First-principles data

HfSi (hafnium monosilicide) in Fm-3m
functional: LDA
density of electronic states g(E) within roughly 0.2 eV on either side of the Fermi level: 0.266 states/eV per atom
mean carrier speed at the Fermi energy: 4.449 10⁵ m/s

InGaTe2 in P-6m2, +0.8% biaxial strain in the (0001) plane
functional: PBE+D3(BJ)
ε⊥ (normal to the (0001) plane): -0.460 %

Hf2Au in I4/mmm
functional: PBEsol
remark: doubtful
c-axis resistivity scaling figure of merit (ρ0λ): 20.75 10⁻¹⁶ Ω m²

tetragonal SrTiO3 in I4/mcm
functional: PBE
remark: doubtful
reciprocal of the direction-averaged inverse hole effective mass: 1.517 m₀

Al2GeSiO7 in Cm
functional: r2SCAN+D3(BJ)-ATM
calculated Eg (direct): 4.596 eV

alpha-magnesium chloride, biaxial ε∥ = +2%, (0001) plane
functional: PBE+D3(BJ)
remark: without LO-TO splitting
maximum zone-center phonon frequency (no LO-TO splitting): 329 cm^-1

InCuH2O2 in P-4m2, on the lattice of NaCuH2O2
functional: LDA
density of electronic states g(E) within roughly 0.2 eV on either side of the Fermi level: 0.122 states/eV per atom

Al2PAs in P3m1
functional: PBEsol
lattice constant a: 3.933 Å
c lattice constant: 19.40 Å
mass density: 3.064 g/cm^3
average nearest-neighbor distance: 2.399 Å
shortest P–X distance (X in the first shell): 2.378 Å
longest center-to-vertex distance in the P coordination polyhedron: 2.394 Å

Sn2Co2RuMn in P-3m1
functional: PET-OMat-S (machine-learned potential)
formation energy per atom: -0.1 eV/atom

AlSc2YN4 in I-4m2
functional: SevenNet-0+D3(BJ) (machine-learned potential)
V/N: 12 Å³/atom

BeCd2ZnSe4 in Pm
functional: mBJ
reciprocal of the direction-averaged inverse hole effective mass: 0.533 m₀

Mg4N in Pm-3m
functional: revPBE
formation energy per atom: -0.2 eV/atom

Al4Sb3P in P-43m
functional: PET-OMAD-S (machine-learned potential)
V/N: 27 Å³/atom

PdBeF6 in R-3, -3.6% biaxial (0001) strain at constant perpendicular cell length
functional: PBE
average nearest-neighbor distance: 1.772 Å
shortest Be–X distance (X in the first shell): 1.748 Å
longest center-to-vertex distance in the Be coordination polyhedron: 1.748 Å

CuPt-ordered GaAlAs2
functional: TASK
calculated Eg (direct): 1.712 eV

Pb4SSe2Te in C2/m
functional: PBEsol
formation energy per atom: -0.5 eV/atom

SnSi3Ge4 in Pmm2, biaxial ε∥ = -1.5%, (001) plane
functional: r²SCAN
strain energy per atom: 4.989 meV per atom
mean in-plane stress σ∥ (positive = tensile): -2.271 GPa

K5RbI6 in C2/m
functional: PBEsol
me*: 0.32 m₀

SnZrS4, freestanding sheet, in the unit cell of ZrSnSe4
functional: LDA
average nearest-neighbor distance: 2.545 Å
separation of the outermost nuclei along the surface normal: 2.791 Å
mean bond length between the S site and its 3 nearest neighbours: 2.576 Å

CdMnO2 in C2/m, +1.6% uniaxial strain along [100]
functional: PBE
lattice constant a: 5.751 Å
b: 3.204 Å
c lattice constant: 5.769 Å
mass density: 6.667 g/cm^3
average nearest-neighbor distance: 2.230 Å
shortest Cd–X distance (X in the first shell): 2.409 Å

Ti4TaC5 in I4/mmm
functional: WC
calculated VBM–CBM gap: 0.0 eV

Ti2ZrBa3O9 in P4mm, +3% axial strain in the [100] direction
functional: PBEsol
c lattice constant: 12.06 Å
mass density: 6.052 g/cm^3
average nearest-neighbor distance: 2.157 Å
shortest O–X distance (X in the first shell): 1.889 Å
longest center-to-vertex distance in the O coordination polyhedron: 2.093 Å
mean lateral strain ε_lat: -0.774 %

SnGe3Si8 in P3m1, biaxial ε∥ = +1.2%, (0001) plane
functional: PBEsol
V/N: 22 Å³/atom

Mo2S3Se in P3m1, under uniaxial strain of -3% in the [0001] direction, other dimensions fixed
functional: PBE+D3(BJ)
me*: 0.55 m₀